{"formula": "TiNbSnN", "sg": "P-6m2", "xc": "r²SCAN", "bandwidth of hyperbolic dispersion [eV]": 0.00, "average interband contribution to Im(ε) in the 800–2500 nm range": 39}
{"formula": "C10H15Br2N3Zn", "sg": "No. 2", "xc": "r²SCAN+rVV10", "second-order elastic constant C24 [GPa]": -1.6, "second-order elastic constant C25 [GPa]": -0.3, "second-order elastic constant C26 [GPa]": 0.0, "second-order elastic constant C34 [GPa]": 1.0, "second-order elastic constant C35 [GPa]": 1.0, "second-order elastic constant C36 [GPa]": 1.8}
{"formula": "hafnium rhenium silicide (HfReSi)", "sg": "No. 189", "xc": "r²SCAN", "magnitude of the Re quadrupole coupling constant [MHz]": 880, "highest Re NQR frequency [MHz]": 264}
{"formula": "RbGd(SO4)2", "sg": "No. 13", "xc": "r²SCAN", "Gd magnetic moment [μ_B]": 6.87}
{"formula": "Ba2InF8", "sg": "P-1", "xc": "r²SCAN", "occupation n_2p per F atom": 5.7, "occupied F 2p band center relative to the valence band maximum [eV]": -1.25}
{"formula": "Mg-In-Ga compound Mg4InGa2", "sg": "No. 1", "xc": "r²SCAN", "mean atomic volume [Å³ per atom]": 21.0}
{"formula": "C10H10N2O3", "sg": "No. 2", "xc": "r²SCAN+rVV10", "energy separation between the two highest valence bands [eV]": 0.27}
{"formula": "Ag3Sn", "sg": "Fm-3m", "xc": "r²SCAN", "C_abs/V of a small sphere in water (400–700 nm) [μm²/μm³]": 12, "C_abs/V of a small sphere in water (700–1350 nm) [μm²/μm³]": 5.7}
{"formula": "scandium gallium carbide (Sc2GaC)", "sg": "No. 15", "xc": "r²SCAN", "mean atomic volume [Å³ per atom]": 17.2}
{"formula": "W-Cr-Ni compound WCr2Ni9", "sg": "No. 123", "xc": "r²SCAN", "minimum Cr–Ni interatomic distance [Å]": 2.47, "Ni–Ni nearest-neighbor distance [Å]": 2.50, "minimum W–Ni interatomic distance [Å]": 2.50}
{"formula": "YCu2Ga3", "sg": "P6/mmm", "xc": "r²SCAN", "C_abs/V of a small sphere in water (400–700 nm) [μm²/μm³]": 12, "C_abs/V of a small sphere in water (700–1350 nm) [μm²/μm³]": 4.0}
{"formula": "Mg-Ag-Ga compound Mg4Ag5Ga2", "sg": "No. 12", "xc": "r²SCAN", "heat of formation [eV/atom]": -0.12}
{"formula": "rubidium strontium rhodium oxide (RbSrRhO3)", "sg": "No. 12", "xc": "r²SCAN", "net magnetic moment μ [μB per atom]": 0.00}
{"formula": "Ca2(O2)Cl2", "sg": "No. 12", "xc": "r²SCAN+rVV10", "hole density-of-states effective mass [m_e]": 4.4, "N_V (300 K) [per cm³]": 2.3e+20, "energy separation between the two highest valence bands [eV]": 0.25}
{"formula": "Mg-Ni-Al compound Mg6Ni7Al16", "sg": "No. 225", "xc": "r²SCAN", "mean atomic volume [Å³ per atom]": 14.8}
{"formula": "zirconium niobium antimonide (ZrNbSb)", "sg": "No. 62", "xc": "r²SCAN", "mean atomic volume [Å³ per atom]": 21.0}
{"formula": "Hf4TiZn5", "sg": "P4/mmm", "xc": "r²SCAN", "g(E_F) [per eV per atom]": 0.24}
{"formula": "Tl2GeAs2Te6", "sg": "No. 147", "xc": "r²SCAN+rVV10", "solar-weighted absorptance of an optically thick sample [%]": 59, "visible transmittance T_vis at a film thickness of 10 nm [%]": 30, "bandwidth of hyperbolic dispersion [eV]": 0.00, "average interband contribution to Im(ε) in the 800–2500 nm range": 13}
{"formula": "Y-Cu-Zn compound YCuZn4", "sg": "No. 51", "xc": "r²SCAN", "occupation n_4d per Y atom": 2.8, "mean energy of the filled yttrium 4d states measured from the Fermi level [eV]": -1.99, "occupation n_3d per Cu atom": 9.8, "mean energy of the filled copper 3d states measured from the Fermi level [eV]": -3.53, "occupation n_3d per Zn atom": 10, "mean energy of the filled zinc 3d states measured from the Fermi level [eV]": -7.36}
{"formula": "EuPdTl2", "sg": "Cmcm", "xc": "r²SCAN", "net magnetization [T]": 0.83, "spin polarization at the Fermi level [%]": 29}
{"formula": "ordered CaPd2Ge0.5Si0.5", "sg": "No. 164", "xc": "r²SCAN", "g(E_F) [per eV per atom]": 0.50}
{"formula": "La-Au-Zn-Ga compound LaAuZnGa2", "sg": "No. 119", "xc": "r²SCAN", "g(E_F) [per eV per atom]": 0.34}
{"formula": "ordered Ba0.25Sr0.5Ca0.25Se", "sg": "No. 10", "xc": "r²SCAN + spin-orbit coupling", "valence-band split-off energy [eV]": 0.40, "hole-band spin splitting [meV]": 0.00, "spin-splitting parameter α of the valence band [eV Å]": 0.00, "magnitude of the conduction-band spin splitting [meV]": 0.00, "conduction-band spin-splitting constant α [eV Å]": 0.00}
{"formula": "Sr6Au3P", "sg": "P21/c", "xc": "r²SCAN", "heat of formation [eV/atom]": -0.76}